[r²SCAN+rVV10] initially bare α-Al2O3(0001), after replacing 5.1 O per nm² by 2 Cl each, 1.37 nm² cell (remark: a rebuilt layer, which a real surface needn't reach): highest occupied level of the slab (relative to vacuum) = -8.11 eV, lowest unoccupied level of the slab (relative to vacuum) = -4.46 eV
[r²SCAN+rVV10] Si(110) surface with each topmost Si atom bonded to one F atom, etch step (*Si)(*SiF)2SiF + MeOH(g) → (*Si)(*SiF)2Si(OCH3) + HF(g) (MeOH replacing F), 1.25 nm² cell (remark: its k-points omit Γ, so the gap may be too wide): highest occupied level of the slab (before the step, relative to vacuum) = -7.02 eV, lowest unoccupied level of the slab (before the step, relative to vacuum) = -5.02 eV, highest occupied level of the slab (after the step, with any gaseous product gone, relative to vacuum) = -6.53 eV
[r²SCAN+rVV10] H-covered Si0.5Ge0.5(100) surface (2×1, 1 H on each dimer atom), etch step (*GeH)(*Si)2SiH + H2O(g) → (*Si)2SiH(OH) + *GeH2 (H2O breaking the Si-Ge dimer bond), at the Si that starts bonded to H at 1.49, Si at 2.35, Si at 2.36 and Ge at 2.46 Å, whose 2.46 Å bond breaks, 1.22 nm² cell (remark: its k-points omit Γ, so the gap may be too wide; one random arrangement of the alloy): highest occupied level of the slab (before the step, relative to vacuum) = -5.06 eV, lowest unoccupied level of the slab (before the step, relative to vacuum) = -3.38 eV
[r²SCAN+rVV10] NH2/NH-terminated β-Si3N4(0001) (6.0 NH2/nm², 6.0 NH/nm²), etch step (*N)2GeF2 + HF(g) + H2O(g) → (*N)GeF3···*NH + H2O(g) (HF adding across the Ge-N back bond, with H2O as the proton's relay; once the site has reacted with 1 HF; Ge in place of the reacting Si atom; the site also has a dative bond to *NH2), 1.50 nm² cell: highest occupied level of the slab (after the step, with any gaseous product gone, relative to vacuum) = -4.91 eV, lowest unoccupied level of the slab (after the step, with any gaseous product gone, relative to vacuum) = -0.81 eV, change in the cell's outward dipole (after the step, with any gaseous product gone, from the surface before the step) = -0.16 e Å
[r²SCAN+rVV10] amorphous SiO2 with 4.1 OH per nm², inhibitor layer of 1-hexyne (bound by BuCCH + H* → C6H11*), 1.45 nm² cell, 0.7 molecules per nm² (remark: one patch of a glass that a learned potential made; the slab has a lower form; this layer may not form): highest occupied level of the slab (relative to vacuum) = -6.56 eV, lowest unoccupied level of the slab (relative to vacuum) = -1.99 eV
[r²SCAN+rVV10] hydroxylated monoclinic ZrO2(001), with 7.5 bridging OH per nm², reaction O-H* + HfCp(NMe2)3 → O-Hf(C5H5)(NMe2)2* + HNMe2 (first ligand exchange), 1.07 nm² cell: highest occupied level of the slab (before the step, relative to vacuum) = -7.09 eV, lowest unoccupied level of the slab (before the step, relative to vacuum) = -2.70 eV, highest occupied level of the slab (after the step, with any gaseous product gone, relative to vacuum) = -4.73 eV, lowest unoccupied level of the slab (after the step, with any gaseous product gone, relative to vacuum) = -2.49 eV
[r²SCAN+rVV10] H-covered Si(001)-2×1, strained by −1.5% in its plane, neutral Sn atom on Si's site, 2.29 nm² cell (remark: its k-points omit Γ, so the gap may be too wide): highest occupied level of the slab (with Sn in the sixth atomic layer, relative to vacuum) = -4.98 eV, lowest unoccupied level of the slab (with Sn in the sixth atomic layer, relative to vacuum) = -3.70 eV, highest occupied level of the slab (with Sn in the ninth atomic layer, relative to vacuum) = -4.97 eV, lowest unoccupied level of the slab (with Sn in the ninth atomic layer, relative to vacuum) = -3.70 eV
[r²SCAN+rVV10] AlN(10-10), with one NH2 on each top Al and one H on each top N, reaction N-AlMe(OiPr)* + NH2 → N-AlMe(OCMe2)* + NH3 (hydrogen abstraction by a radical; following N-H* + AlMe2(OiPr) → N-AlMe(OiPr)* + CH4; the grafted Al is bonded to one N and one NH2 of the surface), 0.93 nm² cell: highest occupied level of the slab (before the step, relative to vacuum) = -5.24 eV, lowest unoccupied level of the slab (before the step, relative to vacuum) = -1.06 eV, highest occupied level of the slab (after the step, with any gaseous product gone, relative to vacuum) = -3.45 eV, lowest unoccupied level of the slab (after the step, with any gaseous product gone, relative to vacuum) = -1.26 eV
[r²SCAN+rVV10] H adsorbed on clean Ge(100)-p(2×2) with tilted dimers, 9.4 atoms/nm², 1.28 nm² cell (remark: a rebuilt layer, which a real surface needn't reach; this method missed its lab check on level shifts): highest occupied level of the slab (relative to vacuum) = -4.92 eV, lowest unoccupied level of the slab (relative to vacuum) = -3.34 eV
[r²SCAN+rVV10] bare a-InGaZnO4, etch step *GaBr + *O + HBr(g) → *GaBr-Br + *O-H (HBr splitting its H-Br bond; once the site has reacted with 1 HBr), at a site with one Ga that starts bonded to O at 1.83, O at 1.86, O at 1.87 and Br at 2.28 Å, 1.16 nm² cell (remark: one patch of a glass that a learned potential made): highest occupied level of the slab (before the step, relative to vacuum) = -7.39 eV, lowest unoccupied level of the slab (before the step, relative to vacuum) = -5.57 eV
[r²SCAN+rVV10] amorphous HfO2 with 6.7 OH per nm², full inhibitor layer of butylphosphonic acid (bound by BuPO3H2 + OH* → PC4H10O3* + H2O), 1.19 nm² cell, 3.3 molecules per nm² (remark: one patch of a glass that a learned potential made; sensitive to the site; some protons have moved): highest occupied level of the slab (relative to vacuum) = -5.85 eV, lowest unoccupied level of the slab (relative to vacuum) = -1.53 eV
[HSE06//r²SCAN+rVV10] F-substituted monolayer MoS2 with 8.6 S atoms per nm² replaced, 1.40 nm² cell (remark: a rebuilt layer, which a real surface needn't reach): highest occupied level of the slab (relative to vacuum) = -6.05 eV, lowest unoccupied level of the slab (relative to vacuum) = -4.80 eV
[r²SCAN+rVV10] bare wz-ZnO(10-10) slab, etch step CH3Cl(g) → CH3 (on 1 O) + Cl (on 2 Zn) (CH3Cl breaking its C-Cl bond), 1.34 nm² cell: highest occupied level of the slab (before the step, relative to vacuum) = -5.91 eV, lowest unoccupied level of the slab (before the step, relative to vacuum) = -4.68 eV, change in the cell's outward dipole (at the transition state, from the surface before the step) = -0.04 e Å
[r²SCAN+rVV10] clean Si(001)-2×1, with its top layer of Ge, reaction Te (adatom) + Ge (top layer) → Te (top layer) + Ge (adatom) (incorporation of an adatom), 2.36 nm² cell (remark: includes a rearrangement of the surface; its k-points omit Γ, so the gap may be too wide): highest occupied level of the slab (with Te in the top layer, and the Ge atom that it displaced as an adatom nearby, relative to vacuum) = -5.18 eV, lowest unoccupied level of the slab (with Te in the top layer, and the Ge atom that it displaced as an adatom nearby, relative to vacuum) = -4.44 eV
[r²SCAN+rVV10] Cu2O(100) with 5.6 bridging OH per nm² (a model of copper's native oxide), 1.43 nm² cell: highest occupied level of the slab (relative to vacuum) = -4.15 eV, lowest unoccupied level of the slab (relative to vacuum) = -3.00 eV
[r²SCAN+rVV10] initially clean bixbyite In2O3(111) with 1.7 O atoms per nm² each replaced by 2 Cl, 1.78 nm² cell: highest occupied level of the slab (relative to vacuum) = -7.11 eV, lowest unoccupied level of the slab (relative to vacuum) = -5.62 eV
[r²SCAN+rVV10] clean (11-20) surface of AlN, neutral Ga atom on Al's site, 1.07 nm² cell (remark: its k-points omit Γ, so the gap may be too wide): highest occupied level of the slab (with Ga in the top atomic layer, relative to vacuum) = -6.14 eV, lowest unoccupied level of the slab (with Ga in the top atomic layer, relative to vacuum) = -2.21 eV, highest occupied level of the slab (with Ga in the second atomic layer, relative to vacuum) = -6.11 eV, lowest unoccupied level of the slab (with Ga in the second atomic layer, relative to vacuum) = -2.10 eV
[HSE06-D3(BJ)//r²SCAN+rVV10] AgCl(100), 1.81 nm² cell (remark: the whole slab distorted, so it may not be the real surface): highest occupied level of the slab (relative to vacuum) = -6.84 eV, lowest unoccupied level of the slab (relative to vacuum) = -4.13 eV